Computed values

C54 Ge2Ti (Fddd); rev-vdW-DF2; density of states within about 0.2 eV of the Fermi level 0.371 states/eV per atom
Cu(1 1 0), 14.2 Å film; PBEsol; density of states within about 0.2 eV of the Fermi level 0.304 states/eV per atom